First-principles data

DFT (r2SCAN) predicts that Ca2NiRhN2 [Pmmm] has a calcium 3d density of states at the Fermi energy per eV per calcium atom of 0.17, a nickel 3d density of states at the Fermi energy per eV per nickel atom of 0.68, a rhodium 4d density of states at the Fermi energy per eV per rhodium atom of 0.67 and a nitrogen 2p density of states at the Fermi energy per eV per nitrogen atom of 0.32.